crystal & space group & case & method & remark & result \\
\hline
MgZnO2 (Pmc2₁) with 12.5% Ga substitution for Zn (2.6×10²¹ cm⁻³) & - & ordered alloy, periodic array of neutral dopants, at the undoped r2SCAN lattice, no spin-orbit coupling & LAK on r2SCAN geometries & not checked against measurements & shift of the valence band maximum on doping, referenced to the host atomic cores -0.115 eV; retained spectral weight at the valence band maximum (VBM) 88 %; Ga-projected weight of the valence-band edge 0.2 %; CBM shift upon doping, with host-core alignment -0.194 eV; retained spectral weight at the conduction band minimum (CBM) 98 %; Ga contribution to the conduction band minimum 7.1 % \\
aminated monoclinic HfO2(001) with 3.8 bridging NH2 and 3.8 bridging OH per nm² & - & band of the antisymmetric N-H stretch of NH2 bonded to two Hf (2 modes per cell) at the reacting site before the step N-H* + MoO2Cl2 → N-MoO2Cl* + HCl, 1.1 nm² cell & rev-vdW-DF2 & - & mean length of the bonds involved in the stretch 1.023 Å \\
threefold-coordinated Si atom (C_3≡Si•) near the interface of SiO2 on polar 4H-SiC faces & - & 0.8 Å into the 4H-SiC from interface 1, the Si face, (0001), of 4H-SiC against SiO2, total charge 0, reaction: Si• + H2 → Si-H + H & RPBE & one path at one site in one model; the same calculation in HSE06 missed its lab check & ΔE_rxn (separated reactants → separated products) 1.21 eV \\
EtSH adsorbed on bare 4H-SiC(11-20) & - & coverage 0.93 per nm², intact & r2SCAN+rVV10 & at best metastable, as a reacted form is lower in r2SCAN+rVV10 & distortion energy of the surface on adsorption 0.20 eV; E_def(adsorbate) 0.04 eV; adsorbate-surface interaction energy relative to the deformed fragments -1.79 eV; change in nonlocal dispersion energy on adsorption -0.31 eV \\
SiO2(101) (α-cristobalite, 4.9 single silanols/nm²) & - & band of the Si-O stretch of OH bonded to Si (mixed with the bend of OH bonded to Si; motion of the slab's own bonds; the higher in wavenumber of 2 such; one mode per cell) at the reacting site before the step O-MoOCl3* + H2S → O-MoOCl2(SH)* + HCl (earlier: MoOCl4 binds at O-H and loses Cl as HCl), 1.6 nm² cell & rev-vdW-DF2 & not checked against measurements & IR intensity per cell with the field normal to the surface 10 km/mol \\
bare (111)-oriented rhodium surface & - & Cl atom (bonded to W; one of 2 alike) of intact adsorbed WCl6, coverage 1.01 per nm² & r2SCAN ΔSCF on r2SCAN+rVV10 geometries & its lab check passed, but had no case like this; at best metastable, as a reacted form is lower; a charge-transfer final state, so the main line may lie higher & binding energy of the Cl 2p3/2 photoemission line (zero at the Fermi level, calibrated using one measured line) 197.39 eV \\
free-standing wurtzite (P6_3mc) ZnO(10-10) slab with 6 cation layers & - & 2×1 cell, bare, doped with 1 Ca for Zn per 34 Å² cell, dopants in the second cation layer & one-shot HSE06 on r2SCAN+rVV10 orbitals and geometries & not checked against measurements & solution energy (taking up rock-salt CaO and giving off wurtzite ZnO) 0.519 eV per Ca \\
In-Ga-Zn oxide (amorphous, 1:2:1 metal atomic ratio) & - & Ga atom (neighbours O at 1.85, 1.96, 1.97 and 2.19 Å; H at 1.60 Å; nearest metal Ga at 3.04 Å; 1.6 Å from the defect) at interstitial H (charge -1; as H on metal; nearest metals Ga at 1.6 Å, Zn at 2.1 Å, In at 2.8 Å, Zn at 3.0 Å and Zn at 3.2 Å) & HSE06 ΔSCF on r2SCAN geometries & not checked against measurements; a learned potential made the glass; usually not the lowest form at this charge; without the cell's charged background, about 0.2 eV higher per unit of positive charge & Ga 2p core-level binding energy shift relative to the Ga average in the defect-free film -0.32 eV \\
SiH3CH3* → CH3* + SiH3* on C54-TiSi2(111) (Si-terminated) with 3.7 N(CH3)2/nm² preadsorbed & - & 1.36 nm² cell & harmonic transition-state theory on rev-vdW-DF2 & this method missed its lab check on clean surfaces' barriers; the layer rearranges into a higher form than its reference, and a lower one may exist & log10 of the rate constant of the forward reaction in s⁻¹ at 200 °C -9.0; log10 of the rate constant of the forward reaction in s⁻¹ at 300 °C -5.7; log10 of the rate constant of the forward reaction in s⁻¹ at 400 °C -3.3; log10 of the reverse rate constant in s⁻¹ at 300 °C, per site at unit coverages -0.1; log10 of the reactive uptake coefficient at 300 °C, excluding site blocking by the layer -18.3 \\
the reaction RhH(PF3)4(g) + Al(N(CH3)2)3(g) → RhAl(s) + HN(CH3)2(g) + 4 PF3(g) + 2 CH3NCH2(g) + H2(g) & - & - & ωB97M-V with measured sublimation enthalpies and rev-vdW-DF2's formation energy of the solid & this method missed its lab check & reaction enthalpy ΔH at T = 298 K 2.53 eV \\
carbon & Fd-3m & Al_C-Vac_C, charge 0, spin 1/2, about Cs symmetry, nucleus: C with 4 C at 1.53 to 1.54 Å, 2.45 Å from the atom with the most spin, mean of 4 alike & DD-PBE0 on HSE06 geometries & - & carbon-13 contact hyperfine coupling 10.8 MHz; ¹³C anisotropic hyperfine parameter b (A∥ = a + 2b) 2.73 MHz; net unpaired spin inside the atomic Voronoi polyhedron 0.019 electrons \\
amorphous In-Zn-O with In:Zn = 1:2 & - & H atom (of a hydroxyl; nearest O at 0.971 and 2.17 Å; its O has Zn at 2.05 Å (which has 4 O), Zn at 2.12 Å (4 O), In at 2.25 Å (6 O)) at interstitial H (charge +1; as a hydroxyl; nearest metals Zn at 2.4 Å, Zn at 2.5 Å, In at 2.7 Å, In at 2.7 Å and Zn at 3.0 Å) & LAK on r2SCAN geometries & such values missed their lab check, which had only other elements; a learned potential made the glass & electric quadrupole coupling constant C_Q of the ²H nucleus 0.286 MHz; EFG asymmetry parameter η 0.04 \\
Ga2O3 (amorphous) & - & Ga atom (bonded to 6 O; 4.00 Å from the defect) at an O vacancy holding one H (charge -1; as H on metal; the missing O was bonded to 3 Ga; nearest metals Ga at 1.7 Å, Ga at 1.7 Å, Ga at 2.0 Å, Ga at 3.3 Å and Ga at 3.3 Å) & r2SCAN meta-GGA & not checked against measurements; a learned potential made the glass; metals trap two of the electrons; without the cell's charged background, about 0.2 eV higher per unit of positive charge; with the core hole its sign may differ & initial-state Ga 1s core-level shift (CLS) from the mean Ga binding energy in the defect-free film 0.04 eV; initial-state Ga 1s core-level shift (CLS) from the same atom's binding energy in the pristine structure -0.05 eV \\
the gas-phase reaction Cu(Me-amd) → CuH + CH3NC(CH3)NCH2 & - & Me-amd: N,N'-dimethylacetamidinate & PBE0-D3(BJ) & the same calculation in ωB97M-V missed its lab check on main-group barriers; the saddle lies below the separated products & entropy of activation at 298 K and 1 bar for a single step -16 J/(mol K) \\
rutile GeO2 (P42/mnm) with F at 1.04% of the O positions and a dopant density of 7.5 × 10²⁰ /cm³ & - & periodic array of neutral dopants, at the undoped r2SCAN lattice, no spin-orbit coupling & TASK on r2SCAN geometries & the same calculation in HSE06 missed its lab check & Fermi level position above the VBM 4.159 eV; energy upshift ΔE of the fundamental absorption edge 0.938 eV; optical m* for n-type carriers 0.429 m₀; unscreened Drude plasma energy 1.55 eV \\
Pt on Si's site near the interface of SiO2 on Si(001) (model 3) & - & 3.4 Å into the Si from interface 1 & HSE06 hybrid DFT & one site in one model; shallow levels aren't counted & stable defect charge at EF − EV = 0, with EV that of Si 0.00 e; defect charge state with the Fermi level at the Si conduction band edge -1 e \\
NiCl2(10-14) & - & ligand transfer Cl* + HBr → Br* + HCl, which hands Br to a top Ni atom (originally bonded to 5 Cl), 1.44 nm² cell & HSE06-D3(BJ)//r2SCAN+rVV10 & r2SCAN+rVV10 missed its lab check on barriers; includes a rearrangement after desorption; the saddle may be that of another motion & effective barrier including desorption, defined as the largest rise from any state to a later state 1.34 eV \\
interstitial Zr atom in amorphous hydrogenated silicon nitride, a-SiN:H, containing 20 at.% H & - & charge 0, mean over cells' lowest sites & r2SCAN meta-GGA & not checked against measurements; the glass is a bond-switching model; the guest binds to a flaw of the glass in some cells & heat of solution relative to bulk Zr -0.93 eV; solution energy referenced to the isolated Zr atom -6.60 eV \\
(110)-oriented tungsten with 10.6 × 10¹⁴ chlorine atoms/cm² added to its bare surface & - & recoil ejection of WCl from the surface, kick along the outward normal to the group WCl as a whole, which has 10 W-W bonds to the surface and whose W lies 2.38 Å below the highest atom, 0.85 nm² cell at 0 K, one trajectory after a recoil of 10.86 eV & r2SCAN molecular dynamics & - & max atomic displacement (slab atoms, at the time of WCl escape) 0.82 Å \\
reaction Cu(hfac)(vtms)* → Cu(vtms)* + hfac* on Al/Cu-terminated θ-CuAl2(101) & - & hfac: hexafluoroacetylacetonate, vtms: vinyltrimethylsilane, SiC5H12 & rev-vdW-DF2 & this method puts whole depositions too far uphill; the surface itself rearranges & ΔrE for separately adsorbed species -0.94 eV \\
magnesium aluminium oxide spinel & - & Ti_Al & HSE06 hybrid DFT & this method missed its lab check on levels & E_ZPL (hole capture, initial charge 0) 3.97 eV; Franck-Condon shift dFC for capture of a hole by a center of charge 0 1.20 eV; mean phonon energy ħω for hole capture at q = 0 81 meV; lower bound on the Huang–Rhys factor S for hole capture in charge state 0 14.7; classical nonradiative hole-trapping barrier (defect charge 0 before capture) 1.62 eV; PL band maximum ħω_max for radiative capture of a VBM hole in charge state 0 2.78 eV \\
HfO2:(Al,V) in the polar Pca2₁ phase, on 3.12% and 3.12% of cation sites respectively & - & stress-free, one quasi-random Hf30AlVO64 cell, uniform polarization reversal with the polar and spacer layers swapping roles & HSE06 on r2SCAN+rVV10 geometries & - & theoretical band gap (at the transition state) 3.44 eV \\
gallium monoarsenide & - & B_Ga-Vac_Ga, charge -2, spin 1/2, about Cs symmetry, nucleus: As with 4 Ga at 2.45 to 2.48 Å, 3.97 Å from the atom with the most spin, mean of 2 alike & HSE06 hybrid DFT & - & eQV_zz/h at the ⁷⁵As nucleus 9.71 MHz; EFG asymmetry parameter η 0.60; net unpaired spin inside the atomic Voronoi polyhedron 0.042 electrons; s-orbital spin population in the atom's PAW sphere 0.001 electrons; l = 1 component of the spin population in the atom's PAW sphere 0.024 electrons \\
Te-substituted AlAs (F-43m, 3.12% Te occupancy on the As site, 6.8×10²⁰ cm⁻³) & - & periodic array of neutral dopants, at the undoped r2SCAN lattice, no spin-orbit coupling & r2SCAN meta-GGA & not checked against measurements & rms electron–defect scattering matrix element of the dopant multiplied by supercell volume Ω, for q = 1.11 Å⁻¹ at 0.00 eV from the conduction band edge 73 eV Å³ \\